Calculated properties

According to hybrid DFT (HSE06), Ag4TiTe4 (space group I-42m) has an E_form of -0.39 eV atom⁻¹.
At the DFT (PBEsol) level, ordered Ge0.4Si0.6 (space group C2/c, monoclinic) shows an E_form of 0.01 eV atom⁻¹.
At the DFT (PBEsol) level, Ga2 La1 Sc1 (space group P4/mmm, tetragonal) shows an E_form of -0.61 eV atom⁻¹.
According to r2SCAN+SOC, Ge1 S2 Sc3 (space group Immm, orthorhombic) (remark: doubtful: it includes the strain energy of another functional's geometry) has an E_form of -1.79 eV atom⁻¹.
At the BEEF-vdW level, a sheet of ZrNiBi (space group Cmcm) (1 layer) (remark: doubtful: it includes the strain energy of another functional's geometry) shows an E_form of -0.32 eV atom⁻¹.
At the r2SCAN+rVV10+SOC level, Hf1 Se2 Ta1 Te2 (space group P2/m, monoclinic) (remark: doubtful: it includes the strain energy of another functional's geometry) shows an E_form of -0.93 eV atom⁻¹.
At the DFT (LDA) level, In1 Nb6 S8 (space group P3, trigonal) (remark: doubtful: it includes the strain energy of another functional's geometry) shows an E_form of -1.28 eV atom⁻¹.
According to r2SCAN+SOC, Mo1 N2 Ti3 (space group C2/m, monoclinic) has an E_form of -1.16 eV atom⁻¹.
At the DFT (LDA) level, ordered Li2BeSn0.25Ge0.75 (space group P-43m, cubic) shows an E_form of -0.24 eV atom⁻¹.
At the DFT (r2SCAN) level, ordered Sc4Se2.5S0.5 (space group Immm, orthorhombic) shows an E_form of -1.55 eV atom⁻¹.
According to DFT (r2SCAN), Ca2IrPtSn4 (space group Amm2) has an E_form of -0.70 eV atom⁻¹.
According to DFT (r2SCAN), ordered NaLuSe0.25S1.75 (space group R3m, rhombohedral) has an E_form of -2.09 eV atom⁻¹.
According to DFT (PBEsol), AgAuCu4I4Br4 (space group Imm2) has an E_form of -0.33 eV atom⁻¹.
According to DFT (PBEsol), Au6 Cu1 (space group I4/mmm, tetragonal) (remark: doubtful: the cells may differ in a second way, such as a distortion that only some of them made, so their differences needn't come from the stated change) has an E_form of -0.02 eV atom⁻¹.
At the SG4 level, Sr5Zn2 (space group C2/c) (remark: doubtful: it includes the strain energy of another functional's geometry) shows an E_form of -0.04 eV atom⁻¹.
According to PET-MAD-S 1.6 (machine-learned potential), C3 N1 Y8 (space group R-3m, rhombohedral) has an E_form of -0.68 eV atom⁻¹.
At the DFT (PBEsol) level, Al2 Cd1 Ga6 Pd6 (space group R-3, rhombohedral) shows an E_form of -0.57 eV atom⁻¹.
At the DFT (r2SCAN) level, U2Ir2In (space group P4/mbm) (remark: doubtful) shows an E_form of -0.62 eV atom⁻¹.
According to DFT (r2SCAN), Al1 Ni1 Zr1 (space group P-62m, hexagonal) has an E_form of -0.69 eV atom⁻¹.
At the DFT (PBEsol) level, Nb4NiAs (space group P4/mcc) shows an E_form of -0.33 eV atom⁻¹.
According to r2SCAN+rVV10, Ni6Cu3Sn2Sb (space group P-3m1) has an E_form of -0.11 eV atom⁻¹.
At the DFT (r2SCAN) level, Hf3 Mn2 S8 (space group C2/m, monoclinic) shows an E_form of -1.58 eV atom⁻¹.
According to DFT (LDA), Ca4 Hf1 N8 Nb3 (space group R-3m, rhombohedral) (remark: doubtful: it includes the strain energy of another functional's geometry) has an E_form of -1.96 eV atom⁻¹.
According to hybrid DFT (HSE06), ordered In0.2Ga0.8Sb (space group I-4, tetragonal) has an E_form of -0.24 eV atom⁻¹.